DFT results

Formula	Symmetry	System	Functional	A(¹³C) principal value (smallest in magnitude) [MHz]	Middle principal component of the carbon-13 HFC tensor (ordered by magnitude) [MHz]	A(¹³C) principal value (largest in magnitude) [MHz]	Core polarisation term of the ¹³C isotropic HFCC [MHz]
cubic C	Fd-3m, cubic	V_C–Al_C center, charge -2, spin 1/2, about C2h symmetry, nucleus: C with 3 C at 1.51 to 1.53 Å and 1 Al at 2.00 Å, 2.72 Å from the atom with the most spin, mean of 2 alike	HSE	-5.08	-5.12	-5.40	0.06
4H-SiC	P63mc	Al on Si's site next to Mg on Si's site, 4H polytype, charge 0, spin 3/2, on the hexagonal site of Si and the quasi-cubic site of Si, about Cs symmetry, nucleus: C with 3 Si at 1.86 Å and 1 Mg at 2.13 Å, 3.42 Å from the atom with the most spin, mean of 2 alike	HSE	-0.36	-0.85	40.9	-16.8